(10-11) hexagonal ScCuSb surface in P63mc, #186 | GGA-PBEsol | surface energy σ 1.28 J m⁻²